Calculated properties

## InGaO<sub>3</sub> (indium gallium oxide) (R-3), uniaxial strain ε = +1.6% along [0001]
GGA-PBEsol results
mean transverse strain: -0.383 %

## Bi<sub>2</sub>Sb<sub>2</sub>Se<sub>3</sub>Te<sub>3</sub> (R3m), uniaxial strain ε = +2% along [1-100]
PBE+D3(BJ) results
mean transverse strain: -0.660 %